Simulation summary

a learned potential predicts that Ni2Si2Zr (I4/mmm, tetragonal) has a ΔE from this crystal to the lowest-energy alternative found by structure search (both optimized with a machine-learned interatomic potential) of 20 meV per atom.
a learned potential gives CaMg2Ni3Tb2 (Cm, monoclinic) a ΔE from this crystal to the lowest-energy alternative found by structure search (both optimized with a machine-learned interatomic potential) of -17 meV per atom.